{"formula": "pre-reactive complex in the gas-phase reaction of SnCl₄ with CH₃CH(CH₃)OH forming Sn(CH₃CH(CH₃)O)Cl₃ and HCl", "case": "spin multiplicity 1", "xc": "ωB97X-D3(BJ)", "separation of the hydrogen and chlorine atoms between which the reaction forms a bond [Å]": 2.68, "H-Cl MBO (bond formed on reaction)": 0.02}